Computed values

Al2ScYN4 [C2/m], ε_biax = +1.2% in the (010) plane by DFT-r2SCAN → energy relative to the unstrained structure 3.566 meV per atom, avg. in-plane stress (+ = tension) 4.348 GPa
Ru2SrGeAs [I4mm], ε_biax = +2% in the (001) plane by PET-OMat-S (machine-learned potential) → energy relative to the unstrained structure 10.96 meV per atom, avg. in-plane stress (+ = tension) 4.417 GPa
carborundum [P3m1], ε_biax = -1.5% in the (11-20) plane by GFN1-xTB (tight binding) → energy relative to the unstrained structure 7.419 meV per atom, avg. in-plane stress (+ = tension) -7.134 GPa
FeLaGe3 [I4mm], ε_biax = -1.5% in the (001) plane by SevenNet-0 (machine-learned potential) → energy relative to the unstrained structure 3.425 meV per atom, avg. in-plane stress (+ = tension) -1.926 GPa
wurtzite beryllium monosulfide [P63mc], ε_biax = -0.75% in the (11-20) plane by SevenNet-l3i5+D3(BJ) (machine-learned potential) → energy relative to the unstrained structure 0.931 meV per atom, avg. in-plane stress (+ = tension) -1.424 GPa
lithium indium ditelluride [P-3m1], [11-20] axis strained uniaxially by -1.5% by r²SCAN+rVV10 → energy relative to the unstrained structure 1.137 meV per atom, uniaxial stress (tension positive) -0.928 GPa
2H-germanium, +2% axial strain along [1-100] at fixed cross-section by DFT-PBEsol → energy relative to the unstrained structure 3.626 meV per atom, uniaxial stress (tension positive) 2.515 GPa
Al3InAsSb3 [Cm], ε_biax = +2% in the (001) plane by r²SCAN+D4 → energy relative to the unstrained structure 7.075 meV per atom, avg. in-plane stress (+ = tension) 1.944 GPa
B2NP [P-4m2], ε_biax = +0.8% in the (001) plane by DFT-PBEsol → energy relative to the unstrained structure 1.598 meV per atom, avg. in-plane stress (+ = tension) 3.887 GPa
ZnMgTe2 [P-4m2], ε_biax = -1.5% in the (001) plane by DFT-r2SCAN → energy relative to the unstrained structure 2.351 meV per atom, avg. in-plane stress (+ = tension) -0.824 GPa
Sc4HgAs4Se [R3m], +3% axial strain along [11-20] at fixed cross-section by SevenNet-l3i5 (machine-learned potential) → energy relative to the unstrained structure 5.046 meV per atom, uniaxial stress (tension positive) 1.855 GPa
rubidium hexafluorotantalate(V) [Fm-3m], [001] axis strained uniaxially by +1% by DFT-r2SCAN → energy relative to the unstrained structure 0.274 meV per atom, uniaxial stress (tension positive) 0.322 GPa